When SrZr0.25Hf0.75O3/LaScO3 (substrate: SrZrO3(001)) is calculated with a dielectric-dependent hybrid + SOC (remark: this method failed a lab check: barrier for electrons), the band offset CBM(second layer) − CBM(first layer) is 0.333 eV. When InGaAs (In fraction 0.5625)/InP (substrate: InP(110)) is calculated with HSE06 + SOC, the band offset CBM(second layer) − CBM(first layer) is 0.320 eV, the band offset VBM(first layer) − VBM(second layer) is 0.456 eV, the theoretical energy gap of the first layer is 0.608 eV and the theoretical energy gap of the second layer is 1.384 eV. When InAlP (In fraction 0.6875)/InAsP (P fraction 0.0625) (substrate: InP(001)) is calculated with HSE06 + SOC, the band offset CBM(second layer) − CBM(first layer) is -0.861 eV, the band offset VBM(first layer) − VBM(second layer) is -0.585 eV, the theoretical energy gap of the first layer is 1.835 eV and the theoretical energy gap of the second layer is 0.388 eV. When β-Al0.25In0.25Ga1.5O3/β-AlGaO3 (substrate: β-Ga2O3(010)) is calculated with a dielectric-dependent hybrid + SOC, the band offset CBM(second layer) − CBM(first layer) is 1.102 eV, the theoretical energy gap of the first layer is 5.016 eV and the theoretical energy gap of the second layer is 6.116 eV. When GaAs/AlAsSb (Sb fraction 0.25) (substrate: GaAs(110)) is calculated with HSE06 + SOC, the band offset CBM(second layer) − CBM(first layer) is -0.095 eV, the band offset VBM(first layer) − VBM(second layer) is 0.054 eV, the theoretical energy gap of the first layer is 1.304 eV and the theoretical energy gap of the second layer is 1.263 eV. When InAs/In0.125Al0.5Ga0.375Sb (substrate: In0.1875Ga0.8125Sb(110)) is calculated with HSE06 + SOC, the band offset CBM(second layer) − CBM(first layer) is 1.389 eV, the band offset VBM(first layer) − VBM(second layer) is -0.337 eV, the theoretical energy gap of the first layer is 0.087 eV and the theoretical energy gap of the second layer is 1.139 eV. When PbHfO3/SrHf0.75Sn0.25O3 (substrate: SrHf0.75Sn0.25O3(001)) is calculated with a dielectric-dependent hybrid + SOC (remark: this method failed a lab check: barrier for electrons), the band offset CBM(second layer) − CBM(first layer) is 1.738 eV. When Zn0.625Cd0.25Mg0.125S0.125Se0.8125Te0.0625/Hg0.25Zn0.375Mg0.375S0.0625Se0.9375 (substrate: InP(001)) is calculated with HSE06 + SOC, the band offset CBM(second layer) − CBM(first layer) is -0.246 eV, the band offset VBM(first layer) − VBM(second layer) is 0.137 eV, the theoretical energy gap of the first layer is 1.944 eV and the theoretical energy gap of the second layer is 1.834 eV. When ZnS/HgZnS (Hg fraction 0.125) (substrate: Hg0.125Zn0.875S(001)) is calculated with HSE06 + SOC, the band offset CBM(second layer) − CBM(first layer) is -0.430 eV, the band offset VBM(first layer) − VBM(second layer) is -0.087 eV, the theoretical energy gap of the first layer is 3.286 eV and the theoretical energy gap of the second layer is 2.769 eV. When Mg0.125Cd0.125Zn0.75O/MgZnO (Mg fraction 0.3125) (substrate: ZnO(0001)) is calculated with HSE06 + SOC, the band offset CBM(second layer) − CBM(first layer) is 0.576 eV, the theoretical energy gap of the first layer is 2.399 eV and the theoretical energy gap of the second layer is 3.149 eV. When ZnSe/GaAsSb (Sb fraction 0.1875) (substrate: GaAs(110)) is calculated with HSE06 + SOC (remark: this method failed a lab check: barrier for electrons), the band offset CBM(second layer) − CBM(first layer) is -0.020 eV. We ran HSE06 + SOC on MgSeTe (Te fraction 0.1875)/Hg0.625Cd0.375S0.875Te0.125 (substrate: InP(001)) and found that its band offset CBM(second layer) − CBM(first layer) is -1.905 eV, its band offset VBM(first layer) − VBM(second layer) is -0.415 eV, its theoretical energy gap of the first layer is 2.869 eV and its theoretical energy gap of the second layer is 0.548 eV.